First-principles data

Q: What does r2SCAN+rVV10 give for the etch step (*O)SiF3 + HF(g) → *OH + SiF4(g) (HF breaking the last Si-O back bond, with a neighbouring group of the surface as the proton's relay; once the site has reacted with 2 HF) on a-SiO$_2$ (1.4 free OH nm⁻²) (at the Si that starts bonded to F at 1.56, F at 1.57, F at 1.58 and O at 1.59 Å, whose 1.59 Å bond breaks, 1.45 nm² cell) (remark: one patch of a glass that a learned potential made; one site of one small amorphous model; the saddle covers only a later part of the step; the surface is metastable, as it has a lower form)?
A: The out-of-plane dipole change per cell at the transition state (relative to the surface before reaction, positive outwards) is -0.06 e Å.